Computed values

We ran GGA-PBEsol on monoclinic Mg2Zn3Se3Te2 (space group Cm, No. 8) and found that its average ε∞ is 6.832 and its long-wavelength refractive index n∞ averaged over polarisation directions is 2.614. When Ti2CuPd5 (space group I4/mmm) (-3.6% biaxial strain in the (001) plane, other dimensions held) is calculated with r²SCAN, the lowest optical phonon frequency at Γ (imaginary shown as negative) is 94.22 1/cm. When orthorhombic zirconium tetrafluoride (space group Fdd2, No. 43) is calculated with r²SCAN0, the calculated bandgap is 9.6 eV. We ran r²SCAN on rhombohedral Ag8SF6 (space group R-3, No. 148) and found that its mh* (harmonic average over directions) is 1.228 mₑ. When rhombohedral In7P5As2 (space group R3m, No. 160) is calculated with r²SCAN, the average electron effective mass is 0.05 mₑ. When orthorhombic Cd4HgS4Te (space group Imm2, No. 44) is calculated with HSE, the calculated min. direct gap is 1.095 eV. When orthorhombic Ba2Cd2Au4LiZn (space group C222, No. 21) is calculated with PET-MAD-S 1.6 (machine-learned potential), the lowest optical phonon frequency at Γ (imaginary shown as negative) is 37.94 1/cm. When orthorhombic TiIrCu (space group Cmcm, No. 63) (pressure: 5 GPa) is calculated with HSE, the V/N is 14 Å^3/atom. When orthorhombic iridium diboride (space group Pmmn, No. 59) is calculated with r²SCAN, the D(E) averaged from about 0.4 eV below to about 0.4 eV above EF is 0.257 states/eV per atom. When monoclinic Be2ZnCdTe4 (space group Pm, No. 6) is calculated with LDA (remark: doubtful), the mh* (harmonic average over directions) is 0.289 mₑ. When rhombohedral Hf2Cu3Ga (space group R-3m, No. 166) is calculated with PET-OMat-S (machine-learned potential), the Voigt–Reuss–Hill shear modulus is 57.66 GPa, the polycrystalline Young's modulus (Hill) is 150.5 GPa, the elastic stiffness c11 is 222.1 GPa, the elastic stiffness c12 is 82.70 GPa, the elastic stiffness c13 is 89.55 GPa and the elastic stiffness c33 is 193.5 GPa. We ran LDA on rhombohedral InAl2B2As5 (space group R3m, No. 160) (remark: doubtful: it includes the strain energy of another functional's geometry) and found that its formation energy is 0.0 eV atom⁻¹. When K2RbBiF6 (space group R3) is calculated with GGA-PBEsol, the lowest optical phonon frequency at Γ (imaginary shown as negative) is 78.07 1/cm, the average ε∞ is 2.194, the long-wavelength refractive index n∞ averaged over polarisation directions is 1.481 and the ne − no is -0.017. When monoclinic CsGaTe2 (space group C2, No. 5) is calculated with TASK, the average electron effective mass is 1.43 mₑ. When orthorhombic Ga4AlSb3As2 (space group Imm2, No. 44) is calculated with GGA-PBEsol, the Voigt–Reuss–Hill shear modulus is 34.00 GPa, the polycrystalline Young's modulus (Hill) is 85.07 GPa, the Poisson's ratio νH in the Hill approximation is 0.251, the Vickers hardness predicted by an empirical model is 5.134 GPa, the aggregate compressional wave velocity VP is 4.436 km s⁻¹ and the polycrystalline transverse sound velocity is 2.557 km s⁻¹. When monoclinic NaGaSTe (space group Cc, No. 9) is calculated with HSE (remark: doubtful), the mh* (harmonic average over directions) is 0.596 mₑ.